crystal, space group, system, method, remark, result
Zr2NiCu, No. 11, -, DFT-HSE06, -, density of states within about 0.2 eV of the Fermi level 0.478 states/eV per atom
Mg4HfSnO8, No. 216, "neutral oxygen vacancy (next to 3 Mg and 1 Sn), 28-atom cell", DD-r2SCANH, -, calculated widest gap near the Fermi level 4.159 eV; calculated gap between filled and empty levels 4.159 eV
Sr2ZrSnO6, No. 14, "indium substitutional on tin, 1 in 4", DFT-r2SCAN, -, net spin moment of the cell 1 μB; largest spin moment on one atom 0.134 μB
Ta2W3MoN6, No. 8, -, r2SCAN+SOC, -, density of states within about 0.4 eV of the Fermi level 0.447 states/eV per atom
V4Cr3Ir, No. 123, "hafnium substitutional on vanadium, 1 in 16", DFT-r2SCAN, -, density of states within about 0.4 eV of the Fermi level 0.592 states/eV per atom
LaYRuCu, -, "slab model of the (110) surface, about 7 Å thick, with Ni for the outermost Cu", DFT-HSE06, doubtful, density of states within about 0.2 eV of the Fermi level 0.445 states/eV per atom
Ga4Al3P3Sb4, No. 160, "silicon substitutional on phosphorus (site 3 of 3), 8.33% Si", DFT-r2SCAN, -, calculated gap between filled and empty levels 0.000 eV
CrIrPt2, No. 123, "neutral carbon interstitial defect, 32-atom cell", DFT-PBEsol, -, density of states within about 0.4 eV of the Fermi level 0.987 states/eV per atom; spin polarisation near the Fermi level 49.58 %; net spin moment of the cell 17.62 μB; largest spin moment on one atom 2.376 μB
Mg3AgCu2, P4/mmm, "(110) surface, 8.8 Å film", DFT-r2SCAN, -, work function 3.8 eV
BiIn3S6(010) surface, No. 11, 5.8 Å film, DFT-PBEsol, -, electron affinity 4.9 eV
MgIrZn, C2/m, "neutral Mg-on-Zn antisite, 36-atom cell", DFT-r2SCAN, -, density of states within about 0.4 eV of the Fermi level 0.519 states/eV per atom
CrPt5(010) surface, No. 65, 11.7 Å film, HISS, -, density of states within about 0.2 eV of the Fermi level 0.410 states/eV per atom; spin polarisation near the Fermi level 5.17 %; largest spin moment on one atom 3.430 μB